First-principles data

derived from the RPA on formation and cohesion (on PBEsol's orbitals) run on trigonal Li9Sn2Si (space group P-3m1, #164) finished: RPA formation energy per Li atom = -0.49 eV
derived from the RPA on formation and cohesion (on PBEsol's orbitals) run on cubic LiZnSb finished: RPA formation energy per Li atom = -1.32 eV
derived from the RPA on formation and cohesion (on PBEsol's orbitals) run on rhombohedral Li3Ni2GaGe2 (space group R3m, #160) finished: RPA formation energy per Li atom = -0.95 eV
derived from the RPA on formation and cohesion (on PBEsol's orbitals) run on LiRhTl2 (space group Fm-3m) finished: RPA formation energy per Li atom = -0.56 eV
derived from the RPA on formation and cohesion (on PBEsol's orbitals) run on LiSi (space group I41/a) finished: RPA formation energy per Li atom = -0.39 eV
derived from the RPA on formation and cohesion (on PBEsol's orbitals) run on Li3Ni2Si2 (space group R-3m) finished: RPA formation energy per Li atom = -0.91 eV
derived from the RPA on formation and cohesion (on PBEsol's orbitals) run on tetragonal Li3NiCu5Ge3 (space group P4/nmm, #129) finished: RPA formation energy per Li atom = -0.88 eV
derived from the RPA on formation and cohesion (on PBEsol's orbitals) run on tetragonal LiPd2Cu (space group P4/mmm, #123) finished: RPA formation energy per Li atom = -1.20 eV
derived from the RPA on formation and cohesion (on PBEsol's orbitals) run on LiCo2Ge4 (space group R-3m) finished: RPA formation energy per Li atom = -0.78 eV
derived from the RPA on formation and cohesion (on PBEsol's orbitals) run on Heusler LiNi2Ge finished: RPA formation energy per Li atom = -1.38 eV
derived from the RPA on formation and cohesion (on PBEsol's orbitals) run on tetragonal LiB3 (space group P4/mbm, #127) finished: RPA formation energy per Li atom = -0.99 eV